B3LYP-D4/C-PCM with 12 explicit outer waters run on [WO2(C3H2O4)2]²⁻ in aqueous solution, octahedral, singlet, ligand bound by 4 carboxyl O; ligand, in any protonation state: malonate finished: average W–O bond distance for coordinated carboxy groups = 2.063 Å, mean bond length ⟨W–O_oxo⟩ = 1.750 Å, n_HB donated to outer-shell waters = 0.00, no. of H-bonds accepted from outer H₂O = 10